Computed values

With r²SCAN+U+rVV10, we obtain for La2MgNiO6 [R-3] a mass per unit volume of 6.72 g/cm^3 and a formation energy ΔEcp relative to the most competing phases of -18 meV/atom.